## Li3InF6 in Fm-3m
GLLB-SC results
remark: doubtful
harmonic average of the effective mass of holes over crystal directions: 2.523 m_0

## TaNbS4 in P-3m1, under uniaxial strain of +2.4% in the [1-100] direction
optB88-vdW results
density of states within about 0.4 eV of the Fermi energy: 0.495 states/eV per atom

## In3GaSe2S2 in R3m
PBE+D3(BJ) results
me*: 0.14 m_0

## In6PAs5 in Cm
r²SCAN results
remark: doubtful: the gap is so narrow that the bands may be inverted
harmonic average of the effective mass of holes over crystal directions: 0.046 m_0